| crystal | symmetry | case | method | cell volume per atom [Å³/atom] |
|---|---|---|---|---|
| ordered Ge1.5Si1.5N4 | P-6 | under biaxial strain of +2% in the (0001) plane | GGA-PBE | 12 |
| MnFeCoNi | Pmm2 | - | PET-OMat-S (machine-learned potential) | 11 |